When Al2 Mg1 Se4 (P-42m, no. 111) is calculated with HSE06 hybrid DFT, the calculated smallest direct gap is 3.209 eV.
When As4 Nb1 Ta1 (Cm, no. 8) (+3% axial strain along [001] at fixed cross-section) is calculated with r2SCAN meta-GGA, the mean distance to the nearest neighbour is 2.621 Å, the shortest distance from Ta to its first shell of neighbours is 2.681 Å and the longest distance from Ta to its first shell of neighbours is 3.419 Å.